{"compound": "orthorhombic TaNbMo2Co10Al2", "space_group": "Imm2", "method": "DFT (LDA)", "remark": "doubtful: it includes the strain energy of another functional's geometry", "formation enthalpy [eV per atom]": -0.2}
{"compound": "tetragonal ScSbSe", "space_group": "P4/nmm", "system": "(1 1 0) slab, 10.7 Å slab", "method": "DFT-PBEsol", "work function φ [eV]": 3.8}
{"compound": "Co2Si", "space_group": "Pnma", "system": "Li substituting for Si, 1 in 8", "method": "hybrid DFT (HSE06)", "density of states within about 0.4 eV of the Fermi energy [states/eV per atom]": 0.156, "spin polarization around the Fermi energy [%]": 37.11, "total magnetic moment per cell [μ_B]": 23, "largest local magnetic moment (spin contribution) [μ_B]": 2.158}
{"compound": "monoclinic Mg2SnGe2O8", "space_group": "C2/m", "method": "BLYP", "electron effective mass [m₀]": 0.33}
{"compound": "rhombohedral tantalum vanadium molybdenum carbide TaVMoC2", "space_group": "R3m", "system": "(11-20) slab, 9.1 Å slab", "method": "DFT (r2SCAN)", "mean nearest-neighbour (NN) spacing [Å]": 2.039, "film thickness (nucleus to nucleus) [Å]": 7.720, "minimum interatomic distance [Å]": 1.946}
{"compound": "NaH4AsO5", "space_group": "P21/m", "system": "Sn substituting for As, 1 in 4", "method": "DFT-PBEsol", "total magnetic moment per cell [μ_B]": 1, "largest local magnetic moment (spin contribution) [μ_B]": 0.385}
{"compound": "BaRhCu2", "space_group": "R3m", "method": "PET-OMat-S (machine-learned potential)", "lowest q = 0 optical phonon frequency ν_opt (minus sign if imaginary) [cm⁻¹]": 41.80}
{"compound": "orthorhombic hafnium zirconium molybdenum silicide Hf3ZrMo2Si4", "space_group": "Amm2", "method": "DFT-PBEsol", "formation enthalpy [eV per atom]": -0.8}
{"compound": "hexagonal intermetallic Rh3Pt", "space_group": "P63/mmc", "system": "(0001) slab, 6.6 Å slab", "method": "rev-vdW-DF2", "work function φ [eV]": 5.7}
{"compound": "SrCa8Pd6", "space_group": "R-3", "system": "neutral Sr interstitial, 30-atom cell", "method": "DFT-PBEsol", "density of states within about 0.4 eV of the Fermi energy [states/eV per atom]": 0.448}
{"compound": "monoclinic intermetallic Sr3Au2In7", "space_group": "C2/m", "method": "PET-MAD-S 1.6 (machine-learned potential)", "formation enthalpy [eV per atom]": -0.5}
{"compound": "orthorhombic SrPb4SeS4", "space_group": "Imm2", "method": "BEEF-vdW", "formation enthalpy [eV per atom]": -1.0}
{"compound": "monoclinic barium gallium tin antimonide BaGaSnSb3", "space_group": "P21/m", "system": "neutral vacancy on the Sb sublattice (next to 2 Ba, 3 Ga and 1 Sn), 24-atom cell, μ_i = μ_i(pure element)", "method": "hybrid DFT (HSE06)", "remark": "doubtful: it includes the strain energy of another functional's geometry", "formation energy E_f [eV]": 1.7}
{"compound": "tungsten rhenium sulfide WReS4", "system": "isolated sheet", "method": "DFT (r2SCAN)", "cell length a [Å]": 3.244, "b-axis lattice constant [Å]": 5.516, "mean nearest-neighbour (NN) spacing [Å]": 2.388, "separation of the outermost nuclei along the surface normal [Å]": 3.136, "S–neighbour distance averaged over the 3 closest atoms [Å]": 2.403}
{"compound": "orthorhombic intermetallic Ta3W3Mo2", "space_group": "Amm2", "system": "Nb dopant on a Ta site (next to 2 Mo, 2 Ta and 4 W), 1 out of 12", "method": "DFT (r2SCAN)", "density of states within about 0.4 eV of the Fermi energy [states/eV per atom]": 0.568}
{"compound": "Ru5AuGa6", "space_group": "Immm", "method": "DFT-PBEsol", "formation enthalpy [eV per atom]": -0.3}
{"compound": "SrPbTa2O7", "space_group": "C2", "method": "hybrid DFT (HSE06)", "formation enthalpy [eV per atom]": -2.7}
{"compound": "BaSrLa2CoTe2O12", "space_group": "R3", "method": "DFT-PBEsol", "average volume per atom [A^3/atom]": 13}
{"compound": "wurtzite boron phosphide", "system": "(10-10) slab, 8.3 Å slab", "method": "DFT (LDA)", "ionization potential (IP) [eV]": 5.3}
{"compound": "BaIr4Si4", "space_group": "I4/m", "system": "Al substituting for Si, 1 in 12", "method": "rev-vdW-DF2", "remark": "doubtful: it includes the strain energy of another functional's geometry", "energy of substitution [eV]": 0.0}
{"compound": "triclinic CdSbAsO5", "space_group": "P-1", "method": "MACE-MPA-0 (machine-learned potential)", "formation enthalpy [eV per atom]": -1.5}
{"compound": "trigonal Nb2Si3C5", "space_group": "P3m1", "system": "B dopant on a C site (site 3 of 5), 1 out of 20", "method": "DFT-PBEsol", "density of states within about 0.4 eV of the Fermi energy [states/eV per atom]": 0.332}
{"compound": "orthorhombic tantalum(V) oxide", "space_group": "Cmmm", "system": "C dopant on an O site (site 1 of 3), 1 out of 20", "measured": "undoped Ta2O5 (phase not stated): band gap = 4.2 eV (300 K)", "method": "hybrid DFT (HSE06)", "computed largest eigenvalue gap in the neighborhood of the Fermi level [eV]": 2.104, "computed E_LUMO − E_HOMO [eV]": 2.104, "total magnetic moment per cell [μ_B]": 2, "largest local magnetic moment (spin contribution) [μ_B]": 1.082}
{"compound": "monoclinic Rb5H3Cl2", "space_group": "C2/m", "system": "(1 0 0) slab, 12.5 Å slab", "method": "HSE03", "computed bandgap energy [eV]": 2.9}